formula & symmetry & functional & remark & enthalpy of mixing ΔH_mix with respect to pure Fm3̄m calcium and Fm3̄m silver [meV/atom] \\
\hline
Ca3Ag & Pm-3m & DFT (PBE) & doubtful: the cell and its end members may not have kept one structure & -48.66 \\